Calculated properties

formula	symmetry	case	theory	remark	γ_surf [J/m^2]
HfZrGa2 (001) surface	I-4m2, No. 119	d_slab = 10.1 Å	r²SCAN	-	1.57
TaAu2Cu (110) surface	P4mm, No. 99	d_slab = 8.1 Å	HSE	doubtful: it includes the strain energy of another functional's geometry	1.63
NbPtAu (001) surface	Cmcm, No. 63	d_slab = 4.6 Å	SevenNet-l3i5 (machine-learned potential)	-	1.22
LiBaGaP2 (100) surface	C2/m, No. 12	d_slab = 16.2 Å	HSE12	doubtful: it includes the strain energy of another functional's geometry	0.93
Ba4AgGe (001) surface	C2/c, No. 15	d_slab = 6.2 Å	HSE	doubtful: it includes the strain energy of another functional's geometry	0.22
Ag3In (001) surface	Pmmn, No. 59	d_slab = 15.3 Å	WC	doubtful: it includes the strain energy of another functional's geometry	0.78
CoAl6Ge2	P-62m	(10-10) surface, 11.5 Å film	SOGGA	doubtful: it includes the strain energy of another functional's geometry	1.02
Rb2ZrCl4Br2	C2/m	(010) surface, 7.2 Å film	HSEsol	doubtful: it includes the strain energy of another functional's geometry	0.07
Ca2AuGa (010) surface	Amm2, No. 38	d_slab = 8.2 Å	PET-OMAD-S (machine-learned potential)	-	0.68
copper(II) tantalate (100) surface	Imm2, No. 44	d_slab = 5.7 Å	GGA-PBEsol	-	0.80
tetragonal VIr (101) surface	-	d_slab = 8.7 Å	r²SCAN	-	2.43
ZrAu (100) surface	P4/nmm, No. 129	d_slab = 12.3 Å	GGA-PBEsol	-	2.00
Ag2ZrCl6 (0001) surface	R-3, No. 148	d_slab = 11.7 Å	r²SCAN	-	0.03
Nb8Ni (100) surface	I4/mmm, No. 139	d_slab = 9.6 Å	r2SCAN+rVV10	-	2.90
Ti3NSe (110) surface	Cmcm, No. 63	d_slab = 9.2 Å	r²SCAN	-	1.67
Y2Sc4Sn3O2 (101) surface	I4/mmm, No. 139	d_slab = 12.8 Å	r²SCAN	-	1.19
BaGa4 (100) surface	I4/mmm, No. 139	d_slab = 11.3 Å	GGA-PBEsol	-	0.80
Ti4SnC2Se	P-6m2	(11-20) surface, 4.8 Å film	HSE	doubtful: it includes the strain energy of another functional's geometry	2.04
NbAuSe2 (11-20) surface	P6_3/mmc, No. 194	d_slab = 8.5 Å	r2SCAN+SOC	doubtful: it includes the strain energy of another functional's geometry	0.93
Sc6IrCo5 (010) surface	Cmmm, No. 65	d_slab = 19.7 Å	HSE	doubtful: it includes the strain energy of another functional's geometry	1.70
Cd4ZnSTe4 (100) surface	Imm2, No. 44	d_slab = 4.4 Å	PET-MAD-S 1.6 (machine-learned potential)	-	0.26
Ag4SnSb (110) surface	P4/mmm, No. 123	d_slab = 10.5 Å	vdW-DF-cx	doubtful: it includes the strain energy of another functional's geometry	0.64
WCo5Al4 (110) surface	P4/mmm, No. 123	d_slab = 7.8 Å	r²SCAN	-	2.65
ScTlGeCl6 (11-20) surface	P312, No. 149	d_slab = 10.0 Å	r²SCAN	-	0.17